N vacancy with added O near the SiO$_{2}$/Si$_{3}$N$_{4}$ interface, a-Si$_{3}$N$_{4}$ side of interface 1, d = 0.7 Å
functional: HISS
remark: one site in one model; not checked against measurements
energy required to remove the O atom to a free neutral atom at fixed defect charge 0: 8.14 eV
energy required to remove the O atom to a free neutral atom at fixed defect charge -1: 7.74 eV
binding energy of O relative to a free O atom (positive if bound), Fermi level at the CBM of amorphous Si$_{3}$N$_{4}$: 7.74 eV

beta-Ga$_{2}$O$_{3}$ (#12), Hf atom occupying a Ga lattice site next to a Be atom occupying a Ga lattice site, charge +1, spin 1/2, on the Ga site with 4 O at a mean 1.84 Å and the Ga site with 6 O at a mean 2.00 Å, about C1 symmetry, nucleus: Ga with 4 O at 1.83 to 1.88 Å, 3.35 Å from the atom with the most spin
functional: DFT-HSE06
nuclear quadrupole coupling constant (NQCC) of gallium-69: 21.8 MHz
asymmetry of the EFG tensor: 0.21
Voronoi atomic spin population ρ: 0.000 electrons

ZrSiO4 (I41/amd), Pt on Si's site
functional: DD-RSH-CAM
emission bandwidth at 300 K for electron capture by a center of charge 0: 0.88 eV

tetragonal Ti$_{2}$N (#136), K diffusion by exchange with a vacancy, substitutional on the Ti site, paired with a Ti vacancy, chemical potentials limited by the elemental phases or spontaneous vacancy formation, competing compounds neglected
functional: optB86b-vdW on r2SCAN geometries
remark: the same calculation in r2SCAN missed its lab check; diffusion in real samples may be far faster
Q with thermal equilibrium vacancies (Ti-rich limit): 5.41 eV
Q with thermal equilibrium vacancies (N-rich limit): 3.24 eV

periclase (MgO), B atom occupying a Mg lattice site, charge +1, C3v symmetry, local vibrational mode: the 2nd highest of 3, mostly of atoms other than the defect's B
functional: DFT-r2SCAN
kinetic energy distribution (KED) fraction for the most strongly contributing of 3 O atoms located 1.41 Å from the defect B: 0.31
fractional contribution to the mode's kinetic energy from the 2nd largest contributor of 3 oxygen atoms 1.41 Å from the defect's boron: 0.31
proportion of the vibrational mode's kinetic energy carried by an O neighbour 1.41 Å away from the B of the defect (3rd greatest share of 3 such neighbours): 0.31
proportion of the vibrational mode's kinetic energy localised on the boron of the defect: 0.04

Sb-doped diamond (Fd-3m) with [Sb] = 5.5×10²¹ cm⁻³ (3.12 at.% on C sites), periodically repeated neutral dopants, lattice constants fixed at the undoped r2SCAN values, no SOC
functional: DFT-r2SCAN
remark: not checked against measurements
E$_{F}$ − E$_{C}$ (rigid-band approximation, undoped host at the same electron concentration): 0.642 eV
D(E$_{F}$) for rigid bands of the pure host at matched electron density: 1.5e+22 per eV per cm³

BN (F-43m), Ag migration by the interstitial mechanism, path: the lowest for long-range travel, charge 0
functional: DFT-PBEsol
remark: not checked against measurements
minimum eigenvalue of ΔP$_{ij}$ = P$_{ij}$(saddle) − ⟨P$_{ij}$(ground state)⟩, averaged over orientations, P being the elastic dipole tensor (positive for expansion): -26.9 eV
second-largest eigenvalue of the migration dipole tensor P$_{sad}$ − ⟨P$_{gs}$⟩, ground state averaged over its orientations, positive sign for dilation: -1.2 eV
largest principal value of the saddle-point elastic dipole tensor relative to the orientationally averaged ground-state dipole tensor (positive for lattice expansion): 29.6 eV

InAl7N8 (Cm), Pt on In's site, an ordered alloy
functional: DFT-r2SCAN
distance between Pt and its nearest neighbor N in the +3 charge state: 1.93 Å
displacement of Pt from the lattice site in charge state +3: 0.09 Å
distance between Pt and its nearest neighbor N in the +2 charge state: 1.98 Å
displacement of Pt from the lattice site in charge state +2: 0.14 Å
distance between Pt and its nearest neighbor N in the 0 charge state: 2.09 Å
displacement of Pt from the lattice site in charge state 0: 0.07 Å

ZrF$_{4}$(-111) in the β phase, ligand transfer F* + CCl4 → Cl* + CFCl3, which hands Cl to a top Zr atom (originally bonded to 6 F), lateral cell area of 1.80 nm²
functional: rev-vdW-DF2//r2SCAN+rVV10
remark: not checked against measurements
reactant adsorption energy before reaction (negative means binding): -0.42 eV
energy of the separated products relative to the separated reactants: 0.12 eV
reaction energy before product desorption, relative to the separated reactants: -0.25 eV
energy to desorb the gaseous product: 0.37 eV

aqueous cleavage of the Ge-Si bond of Ge(OH)-Si at a corner of a ten-atom cage cut from silicon and capped with H, as on a (111) face, with Si elsewhere (a cluster model of SiGe) by HF, 1 M etchant, +3 explicit H2O, direct reaction, no adduct formed
functional: ωB97M-V/SMD//B3LYP-D4
remark: this method missed its lab check; ωB97M-V's barriers for Ge and SiGe are far above those from measured etch rates
gas-phase electronic energy component of the Gibbs free energy of activation at 25 °C: 96.3 kJ mol⁻¹
solvation part of ΔG$_{act}$ (continuum model, T = 25 °C): 12.3 kJ mol⁻¹
vibrational zero-point term in the activation Gibbs energy at T = 25 °C: -6.5 kJ mol⁻¹
thermal enthalpy contribution to ΔG‡ at 25 °C: 2.4 kJ mol⁻¹
entropy correction (-TΔS) to the Gibbs activation energy at 25 °C: 47.9 kJ mol⁻¹

the intermediate in the aqueous cleavage of the Si-N bond of Si(CH3)2(NH2)-NHSiH3 (a cluster model of SiCN) by F⁻ with NH4⁺, 3 further explicit waters, etchant at 1 mol/L, its parts already together, associative path; at this point: adduct
functional: B3LYP-D4/C-PCM
Si–N(leaving group) distance: 2.227 Å
new Si–F bond length: 1.747 Å
∠(new bond, bond to LG): 176 °

CuInP$_{2}$Se$_{6}$ (monolayer, CuInP$_{2}$S$_{6}$-type), at -2% biaxial strain, uniform polarization reversal at fixed lattice, starting with the dipole pointing up, s is the path length over all atoms
functional: r2SCAN+rVV10
remark: not checked against measurements
V(top vacuum) − V(bottom vacuum) at s = 0.36 Å: 0.32 V
V(top vacuum) − V(bottom vacuum) at s = 0.74 Å: 0.21 V
V(top vacuum) − V(bottom vacuum) at s = 1.05 Å: 0.12 V
V(top vacuum) − V(bottom vacuum) at s = 1.47 Å: 0.01 V
V(top vacuum) − V(bottom vacuum) at s = 1.69 Å: 0.02 V
V(top vacuum) − V(bottom vacuum) at s = 1.94 Å: 0.00 V

amorphous InZnO_x (In/Zn = 1/5), O atom (neighbours Zn at 1.97 Å (which has 4 O), In at 2.07 Å (5 O), Zn at 2.08 Å (5 O)), pristine, quenched model 6
functional: LAK ΔSCF on r2SCAN geometries
remark: not checked against measurements; a learned potential made the glass
O 1s core-level binding energy shift relative to the O average in the defect-free film: -0.53 eV

surface reaction Mo(C$_{6}$H$_{6}$)$_{2}$(NH$_{3}$)(ads) → Mo(C$_{6}$H$_{6}$)(NH$_{3}$)(ads) + C$_{6}$H$_{6}$(ads) on Mo/N-terminated β-Mo$_{2}$N(001)
functional: harmonic transition-state theory on rev-vdW-DF2
remark: this method missed its lab check on barriers; an adsorbate's ring lies on the surface, and has nearly left its metal; close to its periodic image, so may depend on the cell's size
log10 of the site-normalized backward rate constant in s⁻¹ at unit coverages, 300 °C: 3.1

ZrBr* to Zr* + Br* step over Al-terminated D023 ZrAl$_{3}$(110)
functional: rev-vdW-DF2
transition-state Zr–Br bond length for the bond being broken: 3.70 Å
absolute value of the transition-state imaginary frequency, frozen slab: 42 cm^-1
transition-state net Bader charge of the adsorbate: -0.11 e
zero-point vibrational energy correction to the forward reaction barrier: -0.01 eV

zinc interstitial in amorphous GeO$_{2}$, charge state +2, averaged over cells
functional: DD-PBE0 on r2SCAN geometries
remark: not checked against measurements; a learned potential made the glass
ΔE‡ for 10 Å migration from the lowest-energy site: 1.54 eV